* AlInSi2O6 (P312): HSE03 calculated E_gap 1.15 eV
* tetragonal Zn₂SnSe₄ (I4̄): GW (G0W0 from HSE06) calculated E_gap 2.21 eV
* AlB2-type ZrB2 (P6/mmm), -3% uniaxial strain along [1-100]: SCAN calculated E_gap 0.00 eV
* tetragonal BaCu₂S₂, applied [001]–[100] shear of +3.6%: LDA calculated E_gap 0.35 eV [experiment: unstrained BaCu2S2 (phase not stated): band gap 2.3 eV]
* tetragonal La₂Ru₄GeSb₃ (P4̄m2): revTPSS calculated E_gap 0.00 eV
* triclinic ordered GeS₀.₅Se₁.₅ (P1̄): r2SCAN+D3(BJ) calculated E_gap 0.00 eV
* orthorhombic MnFe₃PtPd (Pmm2): LDA (remark: doubtful) calculated E_gap 0.00 eV
* rhombohedral Hf₃MoN₃ (R3m), 1.5 GPa: PBEsol calculated E_gap 0.00 eV
* WAlO4 (C2/m): HSE06 calculated E_gap 2.36 eV
* tetragonal Mn₂CuGe (P4/mmm), parallel magnetic moments: r2SCAN calculated E_gap 0.00 eV
* trigonal ordered Cs₀.₅K₀.₅Te₀.₅Se₀.₅ (P3m1): HSE06 calculated E_gap 1.55 eV
* tetragonal Ni₅PbSi (P4/mmm), lattice parameters set to Ni₅GeSi values: TM calculated E_gap 0.00 eV